Simulation summary

tetragonal Al2Ag4YGd5 in I4/mmm, #139 by PBEsol => mixing energy relative to Y3Ag2Al and Gd3Ag2Al in the P4/mmm structure -0.147 meV per atom, Poisson's ratio from the Hill-averaged bulk and shear moduli 0.321, polycrystalline longitudinal sound velocity 3.571 km s⁻¹, shear sound speed (polycrystalline) 1.835 km s⁻¹, Debye temperature derived from elastic moduli 214.2 K